First-principles data

DFT (r2SCAN) predicts that CaPb4P3O13H (space group P6_3) has a formation energy of -2.18 eV/atom.
In the lab, RhLaP (I41md) shows a superconducting temperature of 2.5 K. isotropic Eliashberg theory in PBEsol gives RhLaP (space group I4_1md) a superconducting temperature by isotropic Eliashberg theory of 2.9 K.
r2SCAN, of the electrons alone, at long wavelengths predicts that V2AlTlO8 (space group C2/m) has a refractive index of 2.068 and a birefringence of 0.064.
hybrid DFT (HSE06) gives AuLiS (space group Cmme) a calculated least direct gap of 2.76 eV.
r2SCAN, for the best-conducting or the mean polarisation predicts that Rb4HCl2 (space group R-3m) has a photon energy at which transitions between bands give an ε2 of 1 for the best-conducting or the mean polarisation of 4.59 eV and an energy of the lowest plasmon for the best-conducting or the mean polarisation of 1.39 eV.
DFT (r2SCAN) predicts that GaRb3F6 (space group Fm-3m) has a volume of 18.3 Å³/atom.
DFT (r2SCAN) predicts that CdPd2Sr2 (space group Immm) has a formation energy of -0.61 eV/atom.
r2SCAN+rVV10 gives CeLi2Br6 (space group C2/m) a volume of 28.4 Å³/atom.
DFT-PBEsol gives SnAg2BaGe (space group I4mm) a density of 7.53 g/cm³ and a states at Fermi level of 0.35 per eV per atom.
DFT (r2SCAN) predicts that MnTlSe2 (space group I-4m2) has a volume of 26.3 Å³/atom.
Experiment gives Sr3P2O8 (R-3m) a formation enthalpy of -985.4 kcal/mol (298 K). r2SCAN+rVV10 gives α-Sr3P2O8 a formation energy of -3.23 eV/atom.
DFT (r2SCAN) gives chalcopyrite AlAgTe2 (temperature: 300) a lattice thermal conductivity in its best direction at 300 K by the Boltzmann equation in r2SCAN of 1.64 W/(m K), a lattice thermal conductivity in its worst direction at 300 K by the Boltzmann equation in r2SCAN of 1.56 W/(m K), a ratio of the best direction's lattice thermal conductivity to the worst's at 300 K by the Boltzmann equation in r2SCAN of 1.05, a mean lattice thermal conductivity with one isotope of each element at 300 K by the Boltzmann equation in r2SCAN of 1.62 W/(m K), a mean width of the phonons, as a share of their frequency, in r2SCAN at 300 K of 2.5 % and a share of the lattice thermal conductivity that is tunnelling between modes at 300 K by the Boltzmann equation in r2SCAN of 5 %.